Computed values

We ran WC on B2 CoAl in Pm-3m and found that its density of states within about 0.2 eV of the Fermi level is 0.430 states/eV per atom and its mean Fermi velocity is 2.832 10⁵ m/s.
We ran GGA-PBEsol on NbTi$_{3}$Si$_{3}$Ge in Pm (uniaxially strained by +2% along [100], zero transverse strain) and found that its mean distance to the nearest neighbour is 2.577 Å, its shortest distance from Ti to its first shell of neighbours is 2.520 Å and its longest distance from Ti to its first shell of neighbours is 3.155 Å.
When Au$_{2}$CuIn in P3m1 is calculated with SevenNet-l3i5 (machine-learned potential), the formation energy is 0.06 eV per atom.
We ran PET-MAD-S 1.6 (machine-learned potential) on PbGeSi4N8 in Pm and found that its formation energy is -0.61 eV per atom.
We ran optB88-vdW on an atomically thin sheet of Sb$_{2}$S$_{3}$ and found that its ionization potential is 5.63 eV.
When MnFePt$_{2}$Ni$_{4}$ in Pmmm is calculated with GGA-PBEsol, the theoretical band gap is 0.00 eV.
We ran HSE06@PBE on AlP in F-43m (keeping the AlAs lattice) and found that its theoretical smallest direct gap is 3.139 eV. When unstrained AlP (F-43m) is measured, the smallest direct gap is 3.6 eV (298 K, at zone centre).
We ran DFT-LDA on PdZn$_{3}$ in P-6m2 (keeping the PdAg$_{3}$ lattice) and found that its shear modulus (Hill average) is 28.03 GPa, its Young's modulus (Hill average) is 70.18 GPa, its elastic constant C11 is 115.7 GPa, its elastic constant C12 is 45.42 GPa, its elastic constant C13 is 25.51 GPa and its elastic constant C33 is 48.64 GPa.
We ran GGA-PBE on Pt$_{6}$Ge$_{2}$Si in P-6 (remark: doubtful: it includes the strain energy of another functional's geometry) and found that its formation energy is -0.42 eV per atom.
We ran GGA-PBE on ordered Ba0.5Sr0.5HfO3 in P4/mmm, #123 ((001) in-plane biaxial strain of +0.8%) and found that its volume is 14.6 Å³ per atom.
When Sr2TiHfO6 in P4/mmm (at 1.5 GPa) is calculated with GGA-PBE, the change in volume is -0.895 %.
We ran r2SCAN meta-GGA on CsK$_{2}$Mn$_{2}$F$_{9}$ in P-62c and found that its largest spin moment on one atom is 3.770 μB.
We ran HSE06 hybrid DFT on cubic BaTiO$_{3}$ in Pm-3m and found that its theoretical band gap is 3.13 eV. Experimentally, it has a band gap of 3.41 eV (thermal gap from high-temperature equilibrium conductivity (above 600 C), conductivity minimum vs PO2).
We ran GGA-PBEsol on Hf$_{4}$Co$_{7}$Ge$_{6}$ in Im-3m (P = 2.5 GPa) and found that its volume is 13.5 Å³ per atom.
When zircon-type CaCrO$_{4}$ (+1.5% (001) biaxial strain) is calculated with GGA-PBE, the lowest optical phonon at the zone centre (negative if imaginary) is 85.20 cm⁻¹, the mean electronic relative permittivity is 3.488, the long-wavelength refractive index (mean over directions) is 1.867 and the birefringence (extraordinary less ordinary index) is 0.124.
When Ti$_{3}$VSi$_{4}$ in Pmmm (under uniaxial strain of +1.2% in the [100] direction) is calculated with GGA-PBEsol, the longest distance from Si to its first shell of neighbours is 2.825 Å and the mean transverse strain is -0.447 %.